Calculated properties

We ran RPBE on r2SCAN geometries on substitutional Si on the Hf site in amorphous Hf41Si11N48 (mean over sites) (remark: not checked against measurements; a learned potential made the glass; some hops don't start from their lowest state; sites were chosen for an easy hop of the host's atom) and found that its barrier to hop into a neighbouring Hf vacancy is 0.74 eV.